DFT results

formula & symmetry & case & theory & remark & result & lab value \\
\hline
monoclinic ordered Hf$_{0.2}$Ti$_{0.8}$S$_{2}$ & C2/m, No. 12 & -0.8% (001) biaxial strain & GW (G₀W₀@r2SCAN) & doubtful & calculated band gap 0.89 eV & - \\
rhombohedral AlNb$_{2}$W$_{3}$ & R-3m, No. 166 & - & PET-OMat-S (machine-learned potential) & - & lowest optical phonon at the zone centre (negative if imaginary) 99.11 cm⁻¹ & - \\
tetragonal Al$_{2}$BGaN$_{4}$ & I-4, No. 82 & at 8 GPa & DFT (LDA) & - & volume 8.9 Å³/atom & - \\
wolframite-type zinc molybdenum oxide & - & -4.5% (100) biaxial strain & hybrid DFT (HSE06) & - & longest distance from Mo to its first shell of neighbours 1.856 Å; strain normal to the (100) plane 4.103 % & - \\
monoclinic BaCd$_{2}$Cs$_{2}$O$_{4}$ & C2/m, No. 12 & - & DFT (PBEsol) & - & static dielectric constant 13.9 & - \\
rhombohedral GeSc$_{2}$Te$_{4}$ & R-3m, No. 166 & - & DD-RSH-CAM & - & calculated smallest direct gap 1.474 eV & - \\
LaIrAu & P-6m2 & - & DFT (PBEsol) & without LO-TO splitting & highest zone-center phonon frequency 164 cm-1 & - \\
orthorhombic AgSnSr & Imm2, No. 44 & - & hybrid DFT (HSE06) & - & density of states within about 0.2 eV of the Fermi level 0.271 states/eV per atom & - \\
cubic CdPtV$_{6}$ & Pm-3, No. 200 & - & MS-PBEl & - & calculated band gap 0.00 eV & - \\
trigonal AsBeHZn & P3m1, No. 156 & - & PET-OMat-S (machine-learned potential) & - & volume 12.8 Å³/atom & - \\
Na2BeGeSe3S & P1 & -0.75% biaxial strain in the (001) plane & DD-RSH-CAM & - & calculated band gap 3.83 eV & - \\
trigonal Hg$_{5}$MgSe$_{4}$Te$_{2}$ & P3m1, No. 156 & - & optPBE-vdW & - & volume 32.6 Å³/atom & - \\
orthorhombic ordered Mg$_{0.5}$Zn$_{0.5}$O & Cmmm, No. 65 & -0.5% (001) biaxial strain & revPBE0 & - & calculated band gap 4.53 eV & Mg0.5Zn0.5O (alloy): band gap = 4.5 eV (film, metastable solid solution) \\
TiFeCoSi & I-4m2 & - & DFT (PBEsol) & - & density of states within about 0.4 eV of the Fermi level 0.561 states/eV per atom; spin polarisation near the Fermi level 61.12 %; largest spin moment on one atom 0.584 μB & - \\
Nb5Mn & P4/mmm & - & DFT (r2SCAN) & - & volume 16.7 Å³/atom & - \\
tetragonal K$_{2}$NiO$_{2}$Se$_{2}$Sr$_{2}$ & I4/mmm, No. 139 & - & DFT (r2SCAN) & doubtful & elastic constant C44 27.08 GPa; Poisson's ratio (Hill average) 0.256 & - \\